DFT results

compound	symmetry	case	method	remark	electronic DOS in a window of about ±0.2 eV centered on the Fermi energy [states/eV per atom]
Al₄Cu₅Pt	P3m1	-3.6% equibiaxial strain in (0001)	TM	doubtful	0.308
C₅MoNbSi₃	R3m	-	r2SCAN	-	0.383